First-principles data

r2SCAN meta-GGA gives Ag1 In1 Te3 Zr1 (P2_1/m, No. 11) a mean distance from Te to its 3 nearest neighbours of 2.903 Å.
r2SCAN meta-GGA gives Ag2 In2 Se5 Te1 Zr2 (Pm, No. 6) a mean distance from Te to its 3 nearest neighbours of 2.969 Å and a mean distance from Se to its 3 nearest neighbours of 2.702 Å.
r2SCAN meta-GGA predicts that CdGaAlSTe2Se (P1) has a mean distance from Te to its 3 nearest neighbours of 2.685 Å.
r2SCAN meta-GGA gives Al1 Ga1 Hg1 Se2 Te2 (C2, No. 5) a mean distance from Te to its 3 nearest neighbours of 2.686 Å and a mean distance from Se to its 3 nearest neighbours of 2.532 Å.
r2SCAN+D3(BJ) gives Hf1 S1 Sn1 Te3 (P-1, No. 2) a mean distance from Te to its 3 nearest neighbours of 2.915 Å.
r2SCAN+D3(BJ) gives GaAlTe2Se (Cmc21) a mean distance from Te to its 3 nearest neighbours of 2.724 Å.
DFT (PBEsol) predicts that Al1 Be1 In1 Se3 Te1 (P1, No. 1) has a mean distance from Te to its 3 nearest neighbours of 2.609 Å.
r2SCAN meta-GGA gives Ag4 Fr2 Rb2 Se1 Te3 (Cm, No. 8) a mean distance from Te to its 3 nearest neighbours of 2.779 Å and a mean distance from Se to its 3 nearest neighbours of 2.695 Å.